Simulation summary

## zirconium titanate (P2/c, monoclinic)
GGA-PBE results
lattice constant a: 5.519 Å
unit-cell parameter b: 5.535 Å
c lattice constant: 5.829 Å
density ρ: 4.284 g/cc
average nearest-neighbour interatomic distance: 1.963 Å
∠(a, c) of the conventional cell: 117.8 degrees
experiment: ZrTiO4 (orthorhombic, Pbcn): density = 5.15 g/cm³ (theoretical density from unit cell)

## Cd3MgS4 (P2_1/m, monoclinic)
PBE0@PBE results
computed widest gap in the density of states around E_F: 2.203 eV
computed gap between the highest occupied and lowest unoccupied levels: 2.203 eV

## GaAl5P3As3 (P3m1), neutral Ga-on-Al antisite (site 3 of 5), 48-atom cell, from the pure elements
GGA-PBEsol results
ΔE_f: 0.28 eV

## Cs6Cl5Br (Cmmm, orthorhombic), neutral chlorine monovacancy (V(Cl)) (site 1 of 3), 24-atom cell, from the pure elements
PET-OMat-S (machine-learned potential) results
ΔE_f: 4.52 eV

## Zr3N2 (R-3c, rhombohedral), (0001) surface, 10.4 Å film
GGA-PBE results
remark: doubtful: it includes the strain energy of another functional's geometry
E_surf: 2.41 J/m²

## Fe3Pd (Fm-3m, cubic), (110) surface, 6.2 Å film
GGA-PBE results
net magnetization: 2.24 Bohr magnetons per atom

## AlInN2 (P3m1, trigonal), (11-20) surface, 6.7 Å film
MACE-MPA-0 (machine-learned potential) results
E_surf: 1.32 J/m²

## Mg8S6SeTe (Cm, monoclinic)
SevenNet-l3i5+D3(BJ) (machine-learned potential) results
arithmetic mean of the Voigt and Reuss shear moduli: 16.06 GPa
VRH Young's modulus: 43.88 GPa
highest Γ-point phonon frequency of the simulation cell: 389.7 cm⁻¹
VRH Poisson's ratio: 0.366
longitudinal sound speed in the polycrystalline material: 5.427 km s⁻¹
shear sound speed (polycrystalline): 2.493 km s⁻¹